Simulation summary

cyclo[CCH2CH2CH(O)CHCH2CH2CH](ads) on Ru(0001) / RPBE//rev-vdW-DF2 (remark: the same calculation in rev-vdW-DF2 missed its lab check) / formation energy (against H2O(g), CH4(g) and H2(g)): 10.00 eV
Mo(110)-(2×1) with 0.5 ML of O in threefold hollow sites, surface Mo atom (bonded to 2 O and 10 Mo, and to C of the adsorbate; 1.1 Å below the adsorbate-free surface's top heavy atom) beside reacted AlMe2Cl (split into CH3AlCl (on Mo and O) and CH3 (on Mo)), adsorbate coverage of 0.89 per nm² / r2SCAN ΔSCF on r2SCAN+rVV10 geometries (remark: its lab check passed, but had no case like this; other products may be lower) / core-level Mo 3d5/2 binding energy (from the Fermi level, calibrated to one measured line): 228.35 eV / core-level Mo 3d5/2 binding-energy shift (relative to the substrate's own line): 0.46 eV / initial-state part of the Mo 3d5/2 shift (relative to the substrate's own line): 0.55 eV / final-state (screening) part of the Mo 3d5/2 shift (relative to the substrate's own line): -0.09 eV
rhombohedral ZnInGaO4 (R3m, No. 160), silicon-on-indium substitution, orientationally averaged, ordered configuration, 1×10²⁰ cm⁻³ defects in the +1 charge state, without scattering by free carriers / r2SCAN + T-matrix and Boltzmann transport (remark: this method missed its lab check on dopants that give free carriers; the defect's scattering is probably a little low; the real, disordered material conducts heat much less well) / lattice thermal conductivity at 300 K (free paths limited by boundaries to 20 nm): 5.15 W/(m K) / lattice thermal conductivity at 300 K (free paths limited by boundaries to 100 nm): 8.98 W/(m K) / lattice thermal conductivity at 300 K (free paths limited by boundaries to 1000 nm): 15.2 W/(m K)
aqueous equilibrium [Zr(OH)4(H2O)2] + H2NSO3⁻ + H⁺ ⇌ [Zr(H2NSO3)(OH)3(H2O)3], ligand, in any protonation state: sulfamate / ωB97M-V/SMD//B3LYP-D4 with 12 explicit outer waters plus a DLPNO-CCSD(T) correction found without them (remark: not checked against measurements, and ωB97M-V/SMD's mean absolute error on binding constants is 1.8 log units) / log10 of the equilibrium constant at 25 °C: 6.7
an isolated pair of neutral Co and Sr atoms, lowest electronic state found, relative to the separate atoms / scalar-relativistic PBE0 (remark: not checked against measurements) / interaction energy (2 Å apart): 0.606 eV / interaction energy (2.2 Å apart): 0.227 eV
hexagonal CdSe, ruthenium-on-cadmium substitution / DD-RSH-CAM (remark: a charge may not be stable) / highest stable charge: 2 e
m-ZrO2(-111), clean surface, etch step CCl4(g) → CCl3 (near the surface, with no covalent bond to it) + Cl (on 1 Zr), where the CCl3 is held as a cation (CCl4 breaking its C-Cl bond), cell area 1.33 nm² / RPBE//r2SCAN+rVV10 (remark: not checked against measurements) / adsorption energy before reaction (negative if bound): 0.35 eV / reaction energy (from the separated reactants to the product): 1.46 eV
gaseous SiCl2(NEt2), name: dichloro(diethylamido)silicon / ωB97M-V//ωB97X-D3(BJ) (remark: not checked against measurements) / vertical ionization energy: 7.55 eV / adiabatic ionization energy: 6.42 eV / vertical electron affinity: 1.19 eV / adiabatic electron affinity: 2.39 eV / anion vertical detachment energy: 3.33 eV